First-principles data

Calculations on the reaction Si3H8* → SiH3SiHSiH3* + H* on Si-terminated CoSi2(111) precovered with 3.6 CO per nm² (cell cross-section 1.12 nm^2) with harmonic transition-state theory on RPBE//rev-vdW-DF2 (remark: the reactant is unbound in this method, so this means little) yield a decadic logarithm of the forward rate coefficient in s⁻¹ at 200 °C of 4.5, a decadic logarithm of the forward rate coefficient in s⁻¹ at 300 °C of 5.8 and a decadic logarithm of the forward rate coefficient in s⁻¹ at 400 °C of 6.8.
With harmonic transition-state theory on r2SCAN+rVV10//rev-vdW-DF2, we obtain for loss of a C atom from CH3C(O)2CHC(C)O* to the Ir(100) surface, leaving CH3C(O)2CHCO* + C* (remark: the same calculation in rev-vdW-DF2 missed its lab check on barriers) a decadic logarithm of the forward rate coefficient in s⁻¹ at 200 °C of 2.8, a decadic logarithm of the forward rate coefficient in s⁻¹ at 300 °C of 4.8, a decadic logarithm of the forward rate coefficient in s⁻¹ at 400 °C of 6.1 and a log10 of the reverse reaction rate per site in s⁻¹ at unit coverages and 300 °C of -3.4.
With harmonic transition-state theory on rev-vdW-DF2, we obtain for Zn(C2H5)_ads + WOF4_ads → Zn(C2H5)F_ads + WOF3_ads over W(110) (remark: this method missed its lab check on barriers; a lower path, on which other bonds change too, may exist; only an estimate, as no saddle converged) a lg(kf/s⁻¹) at 200 °C, site-normalised, unit coverages of 0.8, a lg(kf/s⁻¹) at 300 °C, site-normalised, unit coverages of 3.0 and a lg(kf/s⁻¹) at 400 °C, site-normalised, unit coverages of 4.5.
Calculations on the reaction Si3H8* → SiH3SiH2* + SiH3* on Ni/Si-terminated NiSi(111) precovered with 8.6 CO per nm² (1.16 nm² cell) with harmonic transition-state theory on RPBE//rev-vdW-DF2 (remark: the surface itself rearranges; the barrier may be too high, as the path starts above the reactants' lowest state; the layer rearranges into a higher form than its reference, and a lower one may exist; the reactant is unbound in this method, so this means little) yield a decadic logarithm of the forward rate coefficient in s⁻¹ at 200 °C of -34.0, a decadic logarithm of the forward rate coefficient in s⁻¹ at 300 °C of -26.1 and a decadic logarithm of the forward rate coefficient in s⁻¹ at 400 °C of -20.6.
With harmonic transition-state theory on RPBE//rev-vdW-DF2, we obtain for the reaction RhCl(CO)2* → Rh(CO)2* + Cl* on Si-terminated MnP-type RhSi(011) (axes b < a < c) precovered with 7.6 Cl per nm² (cell cross-section 1.58 nm^2) (remark: the layer rearranges into a higher form than its reference, and a lower one may exist; an adsorbed state may be short-lived; may be too fast, as any rise to the separated fragments isn't counted; the reactant is unbound in this method, so this means little) a decadic logarithm of the forward rate coefficient in s⁻¹ at 200 °C of 13.0, a decadic logarithm of the forward rate coefficient in s⁻¹ at 300 °C of 13.1 and a decadic logarithm of the forward rate coefficient in s⁻¹ at 400 °C of 13.1.
With harmonic transition-state theory on r2SCAN+rVV10//rev-vdW-DF2, we obtain for the reaction Si2Cl6* → 2 SiCl3* on Si-terminated PtSi(011) (axes b < a < c) precovered with 3.8 CH2CHCH2 per nm² (cell cross-section 1.58 nm^2) (remark: the same calculation in rev-vdW-DF2 missed its lab check on clean surfaces' barriers; the barrier may be too low, as DFT didn't follow the whole path; DFT didn't follow the whole path; may be too fast, as any rise to the separated fragments isn't counted) a decadic logarithm of the forward rate coefficient in s⁻¹ at 200 °C of -3.0, a decadic logarithm of the forward rate coefficient in s⁻¹ at 300 °C of -0.2, a decadic logarithm of the forward rate coefficient in s⁻¹ at 400 °C of 1.7 and a log10 of the reactive sticking coefficient at 300 °C, neglecting site blocking by the layer of -11.9.
Calculations on O atom transfer from adsorbed CH3C(O)CHC(CH2)O to the Al-terminated Ni2Al3(10-11) surface, leaving CH3CCHC(CH2)O* with harmonic transition-state theory on RPBE//rev-vdW-DF2 yield a decadic logarithm of the forward rate coefficient in s⁻¹ at 200 °C of 9.4, a decadic logarithm of the forward rate coefficient in s⁻¹ at 300 °C of 10.1, a decadic logarithm of the forward rate coefficient in s⁻¹ at 400 °C of 10.7 and a log10 of the reverse reaction rate per site in s⁻¹ at unit coverages and 300 °C of 1.7.
With harmonic transition-state theory on rev-vdW-DF2, we obtain for the reaction Ni(Me-amd)2* → Ni(Me-amd)* + Me-amd* on Al/Ni-terminated NiAl(110) precovered with 2.4 Me-amd per nm² (1.64 nm² cell, Me-amd: N,N'-dimethylacetamidinate) (remark: this method missed its lab check on clean surfaces' barriers; an adsorbed state may be short-lived; the barrier may be far too high, as the path may not begin at the reactant's lowest pose; the saddle has no imaginary mode on a rigid slab; may be too fast, as any rise to the separated fragments isn't counted) a decadic logarithm of the forward rate coefficient in s⁻¹ at 200 °C of 7.7, a decadic logarithm of the forward rate coefficient in s⁻¹ at 300 °C of 8.8 and a decadic logarithm of the forward rate coefficient in s⁻¹ at 400 °C of 9.6.
With harmonic transition-state theory on optB88-vdW//rev-vdW-DF2, we obtain for the reaction MoCp2Cl2* + Al* → MoCp2Cl* + AlCl* on Mo(110) precovered with 14.3 Al per nm² (cell cross-section 1.75 nm^2) (remark: the same calculation in rev-vdW-DF2 missed its lab check on clean surfaces' barriers; the barrier may be too high, as the path starts above the reactants' lowest state; a lower path, on which other bonds change too, may exist; may be too fast, as any rise to the separated fragments isn't counted) a lg(kf/s⁻¹) at 200 °C, site-normalised, unit coverages of 3.0, a lg(kf/s⁻¹) at 300 °C, site-normalised, unit coverages of 4.3 and a lg(kf/s⁻¹) at 400 °C, site-normalised, unit coverages of 5.2.
Calculations on CH3CH(CH3)CH(CH3)CH3(ads) → CH3CH(CH3)C(CH3)CH3(ads) + H(ads) on RuAl(110) with mixed Al/Ru termination with harmonic transition-state theory on RPBE//rev-vdW-DF2 (remark: the reactant is unbound in this method, so this means little) yield a decadic logarithm of the forward rate coefficient in s⁻¹ at 200 °C of 0.4, a decadic logarithm of the forward rate coefficient in s⁻¹ at 300 °C of 2.5 and a decadic logarithm of the forward rate coefficient in s⁻¹ at 400 °C of 4.0.
With harmonic transition-state theory on r2SCAN+rVV10//rev-vdW-DF2, we obtain for the reaction ScCp3* → ScCp2* + (Cp)* on Al/Sc-terminated Al3Sc(111) precovered with 2.5 CH3CH(CH2)CH3 per nm² (cell cross-section 2.03 nm^2) (remark: the same calculation in rev-vdW-DF2 missed its lab check on clean surfaces' barriers; the barrier may be too high, as the path starts above the reactants' lowest state; only an estimate, as no saddle converged; may be too fast, as any rise to the separated fragments isn't counted) a decadic logarithm of the forward rate coefficient in s⁻¹ at 200 °C of 5.3, a decadic logarithm of the forward rate coefficient in s⁻¹ at 300 °C of 6.5 and a decadic logarithm of the forward rate coefficient in s⁻¹ at 400 °C of 7.4.
Calculations on the reaction Rh(acac)(cod)* → Rh(cyclo[CH2CH2CHCHCH2CHCHCH])(acac)* + H* on Rh(111) precovered with 7.6 O per nm² (1.57 nm² cell, acac: acetylacetonate, cod: 1,5-cyclooctadiene) with harmonic transition-state theory on r2SCAN+rVV10//rev-vdW-DF2 (remark: the same calculation in rev-vdW-DF2 missed its lab check on clean surfaces' barriers; the layer rearranges into a higher form than its reference, and a lower one may exist; the layer has a lower arrangement that the search missed; the search may have missed a lower arrangement of the layer; the slab's lower magnetic state isn't used; may be too fast, as any rise to the separated fragments isn't counted) yield a decadic logarithm of the forward rate coefficient in s⁻¹ at 200 °C of -3.6, a decadic logarithm of the forward rate coefficient in s⁻¹ at 300 °C of -0.7 and a decadic logarithm of the forward rate coefficient in s⁻¹ at 400 °C of 1.3.
With harmonic transition-state theory on optB88-vdW//rev-vdW-DF2, we obtain for the reaction Al(C2H5)3* → Al(C2H5)2* + C2H5* on Al/Ir-terminated IrAl(110) precovered with 6.8 Cl per nm² (cell cross-section 1.02 nm^2) (remark: the same calculation in rev-vdW-DF2 missed its lab check on clean surfaces' barriers; an adsorbed state may be short-lived; it may split as it lands; the saddle is mainly another motion than the bond's breaking; may be too fast, as any rise to the separated fragments isn't counted) a decadic logarithm of the forward rate coefficient in s⁻¹ at 200 °C of 9.0, a decadic logarithm of the forward rate coefficient in s⁻¹ at 300 °C of 9.6 and a decadic logarithm of the forward rate coefficient in s⁻¹ at 400 °C of 10.0.
Calculations on the reaction H2O* + F* → HF* + OH* on Pt(111) with harmonic transition-state theory on rev-vdW-DF2 (remark: this method missed its lab check on barriers; a lower minimum lies just before the saddle; the saddle is mainly another motion than the bond's breaking) yield a lg(kf/s⁻¹) at 200 °C, site-normalised, unit coverages of 12.7, a lg(kf/s⁻¹) at 300 °C, site-normalised, unit coverages of 12.4 and a lg(kf/s⁻¹) at 400 °C, site-normalised, unit coverages of 12.2.
With harmonic transition-state theory on RPBE//rev-vdW-DF2, we obtain for the reaction RhCl(CO)2* + Al* → Rh(CO)2* + AlCl* on Al/Rh-terminated RhAl(110) precovered with 15.8 Al per nm² (cell cross-section 1.01 nm^2) (remark: the surface itself rearranges; a bond is so stretched that an adsorbate may be little more than its pieces; an adsorbed state may be short-lived; it may split as it lands; no saddle, as the path falls straight to the products; may be too fast, as any rise to the separated fragments isn't counted) a lg(kf/s⁻¹) at 200 °C, site-normalised, unit coverages of 13.0, a lg(kf/s⁻¹) at 300 °C, site-normalised, unit coverages of 13.1 and a lg(kf/s⁻¹) at 400 °C, site-normalised, unit coverages of 13.1.
Calculations on the reaction HCOOH* → CHOH* + O* on Ru(10-15) precovered with 1.8 acac per nm² (1.69 nm² cell, acac: acetylacetonate) with harmonic transition-state theory on rev-vdW-DF2 (remark: this method missed its lab check on clean surfaces' barriers; the barrier may be far too high, as the path may not begin at the reactant's lowest pose; the barrier may be too low, as DFT didn't follow the whole path) yield a decadic logarithm of the forward rate coefficient in s⁻¹ at 200 °C of 4.3, a decadic logarithm of the forward rate coefficient in s⁻¹ at 300 °C of 5.7, a decadic logarithm of the forward rate coefficient in s⁻¹ at 400 °C of 6.8 and a log10 of the reverse reaction rate per site in s⁻¹ at unit coverages and 300 °C of -0.7.
Calculations on the reaction AlH2(Me-amd)* → AlH2* + Me-amd* on Al/Cu-terminated η2-CuAl(001) (axes b < c < a) (Me-amd: N,N'-dimethylacetamidinate) with harmonic transition-state theory on r2SCAN+rVV10//rev-vdW-DF2 (remark: the same calculation in rev-vdW-DF2 missed its lab check on barriers) yield a decadic logarithm of the forward rate coefficient in s⁻¹ at 200 °C of 9.7, a decadic logarithm of the forward rate coefficient in s⁻¹ at 300 °C of 10.5, a decadic logarithm of the forward rate coefficient in s⁻¹ at 400 °C of 11.1, a log10 of the reverse reaction rate per site in s⁻¹ at unit coverages and 300 °C of 8.2 and a log10 γ at 300 °C, γ = reaction probability per gas-surface collision of 0.0.
With harmonic transition-state theory on rev-vdW-DF2, we obtain for TaCl5(ads) → TaCl4(ads) + Cl(ads) on Al3Ta(110) (Al termination, Al precoverage 17.2 nm⁻²) (cell cross-section 1.4 nm^2) (remark: this method missed its lab check on clean surfaces' barriers; an adsorbed state may be short-lived; no saddle was found on the path; may be too fast, as any rise to the separated fragments isn't counted) a decadic logarithm of the forward rate coefficient in s⁻¹ at 200 °C of 11.4, a decadic logarithm of the forward rate coefficient in s⁻¹ at 300 °C of 11.8 and a decadic logarithm of the forward rate coefficient in s⁻¹ at 400 °C of 12.1.
With harmonic transition-state theory on rev-vdW-DF2, we obtain for the dissociation of adsorbed MoOI2 into adsorbed MoOI and I on Mo/Si-terminated tetragonal MoSi2(110) (remark: this method missed its lab check on barriers; the saddle has no imaginary mode on a rigid slab) a decadic logarithm of the forward rate coefficient in s⁻¹ at 200 °C of 7.8, a decadic logarithm of the forward rate coefficient in s⁻¹ at 300 °C of 8.7, a decadic logarithm of the forward rate coefficient in s⁻¹ at 400 °C of 9.2 and a log10 of the reverse reaction rate per site in s⁻¹ at unit coverages and 300 °C of 11.1.
With harmonic transition-state theory on RPBE//rev-vdW-DF2, we obtain for AlH(CH3)2* → Al(CH3)2* + H* on Al-terminated θ-CuAl2(001) with 6.8 I/nm² preadsorbed (cell cross-section 1.46 nm^2) (remark: the surface itself rearranges; an adsorbed state may be short-lived; the layer rearranges into a higher form than its reference, and a lower one may exist) a decadic logarithm of the forward rate coefficient in s⁻¹ at 200 °C of 6.8, a decadic logarithm of the forward rate coefficient in s⁻¹ at 300 °C of 7.9 and a decadic logarithm of the forward rate coefficient in s⁻¹ at 400 °C of 8.7.
Calculations on the reaction Co(CO)3(NO)* → Co(CO)3* + NO* on Co/Si-terminated CoSi(100) precovered with 4.3 I per nm² (cell cross-section 1.17 nm^2) with harmonic transition-state theory on rev-vdW-DF2 (remark: this method missed its lab check on clean surfaces' barriers; the surface itself rearranges; an adsorbed state may be short-lived; may be too fast, as any rise to the separated fragments isn't counted) yield a decadic logarithm of the forward rate coefficient in s⁻¹ at 200 °C of 7.6, a decadic logarithm of the forward rate coefficient in s⁻¹ at 300 °C of 8.7 and a decadic logarithm of the forward rate coefficient in s⁻¹ at 400 °C of 9.4.
Calculations on the reaction RuO4* → RuO3* + O* on Ru/Si-terminated CsCl-type RuSi(110) with 7.2 CH3 per nm² preadsorbed (cell cross-section 0.97 nm^2) with harmonic transition-state theory on r2SCAN+rVV10//rev-vdW-DF2 (remark: the same calculation in rev-vdW-DF2 missed its lab check on clean surfaces' barriers; the surface itself rearranges; an adsorbed state may be short-lived; no saddle, and the path may rise further; may be too fast, as any rise to the separated fragments isn't counted) yield a decadic logarithm of the forward rate coefficient in s⁻¹ at 200 °C of 9.2, a decadic logarithm of the forward rate coefficient in s⁻¹ at 300 °C of 9.8 and a decadic logarithm of the forward rate coefficient in s⁻¹ at 400 °C of 10.2.
With harmonic transition-state theory on r2SCAN+rVV10//rev-vdW-DF2, we obtain for the loss of one H atom from adsorbed Ni(CH2CHCH2) to the Ni(111) surface, leaving Ni(CH2CHCH)* and H* (remark: the same calculation in rev-vdW-DF2 missed its lab check on barriers) a decadic logarithm of the forward rate coefficient in s⁻¹ at 200 °C of 8.5, a decadic logarithm of the forward rate coefficient in s⁻¹ at 300 °C of 9.1, a decadic logarithm of the forward rate coefficient in s⁻¹ at 400 °C of 9.5 and a log10 of the reverse reaction rate per site in s⁻¹ at unit coverages and 300 °C of 7.3.
With harmonic transition-state theory on rev-vdW-DF2, we obtain for the reaction SiH2I2* → SiH2I* + I* on Si-terminated Mo3Si(110) precovered with 3.0 CO per nm² (cell cross-section 1.35 nm^2) (remark: this method missed its lab check on clean surfaces' barriers; it may split as it lands) a decadic logarithm of the forward rate coefficient in s⁻¹ at 200 °C of 10.9, a decadic logarithm of the forward rate coefficient in s⁻¹ at 300 °C of 11.2 and a decadic logarithm of the forward rate coefficient in s⁻¹ at 400 °C of 11.4.
Calculations on the reaction SiHCl3* → SiHCl2* + Cl* on Si-terminated IrSi(011) (axes b < a < c) precovered with 19.1 Ir per nm² (cell cross-section 1.57 nm^2) with harmonic transition-state theory on r2SCAN+rVV10//rev-vdW-DF2 (remark: the same calculation in rev-vdW-DF2 missed its lab check on clean surfaces' barriers; the surface itself rearranges; it may split as it lands; the saddle is mainly another motion than the bond's breaking) yield a decadic logarithm of the forward rate coefficient in s⁻¹ at 200 °C of 10.5, a decadic logarithm of the forward rate coefficient in s⁻¹ at 300 °C of 10.8 and a decadic logarithm of the forward rate coefficient in s⁻¹ at 400 °C of 11.0.
With harmonic transition-state theory on r2SCAN+rVV10//rev-vdW-DF2, we obtain for the reaction Hf(CH3O)(MeCp)2(CH3)(NH)* → Hf(CH3O)(MeCp)2(NH)* + CH3* on Hf/N-terminated HfN(100) (remark: the same calculation in rev-vdW-DF2 missed its lab check on barriers) a decadic logarithm of the forward rate coefficient in s⁻¹ at 200 °C of 8.6, a decadic logarithm of the forward rate coefficient in s⁻¹ at 300 °C of 9.4, a decadic logarithm of the forward rate coefficient in s⁻¹ at 400 °C of 9.9 and a log10 of the reverse reaction rate per site in s⁻¹ at unit coverages and 300 °C of -1.9.
With harmonic transition-state theory on optB88-vdW//rev-vdW-DF2, we obtain for the reaction Al(CH3)2Br* → Al(CH3)Br* + CH3* on Al-terminated D023-ZrAl3(110) (remark: the same calculation in rev-vdW-DF2 missed its lab check on barriers; no saddle, as the path falls straight to the products) a decadic logarithm of the forward rate coefficient in s⁻¹ at 200 °C of 13.0, a decadic logarithm of the forward rate coefficient in s⁻¹ at 300 °C of 13.1, a decadic logarithm of the forward rate coefficient in s⁻¹ at 400 °C of 13.1, a log10 of the reverse reaction rate per site in s⁻¹ at unit coverages and 300 °C of 11.5 and a log10 γ at 300 °C, γ = reaction probability per gas-surface collision of 0.0.